{"compound": "a-InGaZnO (In:Ga:Zn = 2:1:3)", "system": "O atom (bonded to 2 Ga and 1 Zn at 1.86 to 1.95 Å), defect-free, quenched sample 7", "method": "HSE06 on r2SCAN geometries", "remark": "such values missed their lab check; a learned potential made the glass", "NQCC C_Q for ¹⁷O [MHz]": 3.79}
{"compound": "gallium zinc oxide (amorphous, 5 Ga per 1 Zn)", "system": "O atom (of those within 4 Å) whose 1s level changes most at an O vacancy holding one H (charge -1; with two electrons trapped on metals)", "method": "HSE06 ΔSCF on r2SCAN geometries", "remark": "not checked against measurements; a learned potential made the glass; without the cell's charged background, about 0.2 eV higher per unit of positive charge; some sites include a lasting rearrangement of the glass", "O 1s core-level shift (CLS) averaged over 27 sites and referenced to the mean O binding energy in the defect-free film [eV]": -0.48, "XPS binding-energy shift of O 1s from the oxygen average in the defect-free film (lowest value among 27 sites) [eV]": -1.65, "O 1s binding energy minus its mean over O atoms in the defect-free film, highest of 27 sites [eV]": 0.45, "O 1s BE shift vs. the defect-free film's O mean (average of the 4 sites with 2 Ga as bonded neighbors) [eV]": -1.20, "O 1s core-level binding energy shift relative to the O average in the defect-free film, averaged over the 4 sites bonded to 2 Ga and 1 Zn [eV]": -0.69, "O 1s BE shift vs. the defect-free film's O mean (average of the 15 sites with 3 Ga as bonded neighbors) [eV]": -0.31}
{"compound": "F-covered Ag(111) at a coverage of 4.6 F atoms/nm², starting from the clean surface", "system": "0.86 nm² cell", "method": "r2SCAN+rVV10", "average Bader charge, before surface modification, on surface Ag atoms that receive 1 added F [e]": -0.02, "q_Ag from Bader analysis, averaged over surface Ag with 1 bonded added F, after modification [e]": 0.21, "mean d(Ag–Ag) of intact back bonds, pre-modification, surface Ag receiving 1 added F [Å]": 2.881, "average backbond length to Ag after the modification for surface Ag bound to 1 of the added F (intact backbonds only) [Å]": 2.874}
{"compound": "Ir-substituting Ag at the [001] symmetric tilt Σ5 (310) grain boundary in CsCl-type IrAl", "system": "one solute atom per 0.85 nm²", "method": "RPBE", "remark": "not checked against measurements", "free-surface minus interface segregation energy per solute atom (Rice-Wang, negative = embrittling), with the most stable site on either fracture surface [eV]": -0.96}